PbS4Se2Sn5 (Amm2, no. 38)
functional: DFT-PBE
hole conductivity effective mass (directional harmonic mean): 0.125 m_0

ordered Cd0.5Hg0.5Te, (11-20) slab, roughly 7 Å in thickness, corresponding to a {110} face of the cubic parent
functional: DFT-PBE
a: 8.103 angstrom
unit-cell parameter b: 8.116 angstrom
average nearest-neighbor distance: 2.820 angstrom
distance between the outermost atomic planes: 5.104 angstrom

Cd (Fm-3m), (111) surface, 22.7 Å film
functional: DFT-PBEsol
remark: doubtful
γ_surf: 0.47 J m⁻²
expt.: Cd (phase not stated): mean surface energy 0.67 J/m² (573 K)

C2TaV (R-3m, no. 166), (11-20) surface plane, 7.7 Å thick layer
functional: DFT-PBEsol
remark: doubtful: it includes the strain energy of another functional's geometry
γ_surf: 3.54 J m⁻²

K2PbSiTe4 (C2/m, no. 12)
functional: PET-MAD-S 1.6 (machine-learned potential)
remark: without LO-TO splitting
highest phonon wavenumber at q = 0 (without LO–TO splitting): 236 cm-1

2H-WTe2 (P63/mmc), sheet, 3 layers
functional: DFT (r2SCAN)
calculated minimum vertical band gap: 1.131 eV

NbS4Ti (Cmmm, no. 65), sulfur-site phosphorus (P_S) (next to 2 Nb and 1 Ti), substitution level 1/16
functional: DFT-PBEsol
a: 8.317 angstrom
unit-cell parameter b: 8.452 angstrom
c-axis lattice parameter: 3.316 angstrom
average distance from the impurity site to the 3 nearest atoms: 2.430 angstrom
per-atom volume change ΔV/V0: 0.271 %

STeTi, 2D sheet
functional: hybrid DFT (HSE06)
remark: doubtful
ionization potential: 5.39 eV